| crystal | symmetry | system | method | long-wavelength index of refraction (isotropic average) |
|---|---|---|---|---|
| ZnMoO4 (zinc molybdate) | #14 | -0.5% biaxial strain in the (001) plane | PBEsol | 1.557 |